Simulation summary

DFT-r2SCAN run on VCr₂Si (space group P4₂/mmc) (remark: metallic, and in good metals electrons carry most of the heat) finished: bulk over shear modulus = 1.09, longitudinal sound speed = 7.66 km/s, transverse sound speed = 4.92 km/s, mean sound speed = 5.40 km/s, Debye temperature = 708 K, minimum lattice thermal conductivity = 1.9 W/(m K)
DFT-r2SCAN run on Ni6SiB2 (space group Immm) finished: electrons per atom (filled shells, Ni 3d) = 8.8, band centre from the Fermi level (filled shells, Ni 3d) = -2.41 eV, electrons per atom (filled shells, Si 3p) = 3.1, band centre from the Fermi level (filled shells, Si 3p) = -5.28 eV, electrons per atom (filled shells, B 2p) = 2.8, band centre from the Fermi level (filled shells, B 2p) = -5.51 eV
DFT-r2SCAN run on Y₅Bi (space group Cmmm) finished: log moment slope with log volume = 0.75, hydrostatic bulk modulus = 44.5 GPa
DFT-r2SCAN run on HfMn₆Si₆ (space group P6/mmm) finished: volume = 12.9 Å³/atom